Calculations on YRh3 in P63/mmc with r2SCAN yield an electronic density of states at the Fermi level N(EF) of 0.81 per eV per atom.
Calculations on Cu3MgSc4 in Pmmm with r2SCAN yield an electronic density of states at the Fermi level N(EF) of 0.73 per eV per atom.
With r2SCAN, we obtain for Zn7Rh in Fm-3m an electronic density of states at the Fermi level N(EF) of 0.31 per eV per atom.
With r2SCAN, we obtain for Ni3SnSb5 in P2/m an electronic density of states at the Fermi level N(EF) of 0.36 per eV per atom.
With r2SCAN, we obtain for La2Ni3PdGe4 in P-4m2 an electronic density of states at the Fermi level N(EF) of 0.60 per eV per atom.
With r2SCAN+rVV10, we obtain for La6As3TeSe2 in C2/m an electronic density of states at the Fermi level N(EF) of 0.41 per eV per atom.
With r2SCAN, we obtain for NbTi3S6 in R-3 an electronic density of states at the Fermi level N(EF) of 0.49 per eV per atom.
With r2SCAN, we obtain for Y2Ge in Cmcm an electronic density of states at the Fermi level N(EF) of 0.27 per eV per atom.